First-principles data

formula, space group, system, theory, remark, result
trimolybdenum silicide, Pm-3n, "Ir in solid solution, rich limits from the elemental reference phases or the onset of spontaneous vacancy formation, neglecting secondary compound phases", optB86b-vdW on r2SCAN geometries, the same calculation in r2SCAN missed its lab check; this route is in doubt, "equilibrium activation energy Q for diffusion via Mo vacancies in the Mo-rich limit, measured from its lowest-energy site 5.23 eV; equilibrium E_a for Mo-vacancy-assisted diffusion from the ground-state site, Si-rich 3.75 eV"
molybdenum phosphide, P-6m2, "Cd in solid solution, rich limits from the elemental reference phases or the onset of spontaneous vacancy formation, neglecting secondary compound phases", r2SCAN, this method missed its lab check; this route is in doubt, "equilibrium activation energy Q for diffusion via Mo vacancies in the Mo-rich limit, measured from its lowest-energy site 6.95 eV; equilibrium E_a for Mo-vacancy-assisted diffusion from the ground-state site, P-rich 4.46 eV"
MoN, Pnma, "dissolved Li, rich limits set by the pure elements or spontaneous vacancies, ignoring other compounds", optB86b-vdW on r2SCAN geometries, "the same calculation in r2SCAN missed its lab check; the perfect host can distort, which makes this less sure; this route is in doubt", "equilibrium activation energy Q for diffusion via Mo vacancies in the Mo-rich limit, measured from its lowest-energy site 3.76 eV; equilibrium E_a for Mo-vacancy-assisted diffusion from the ground-state site, N-rich 2.69 eV"
Mo3Al, Pm-3n, "dissolved Pd, rich limits set by the pure elements or spontaneous vacancies, ignoring other compounds", RPBE on r2SCAN geometries, the same calculation in r2SCAN missed its lab check; this route is in doubt, "equilibrium activation energy Q for diffusion via Mo vacancies in the Mo-rich limit, measured from its lowest-energy site 5.76 eV; equilibrium E_a for Mo-vacancy-assisted diffusion from the ground-state site, Al-rich 5.00 eV"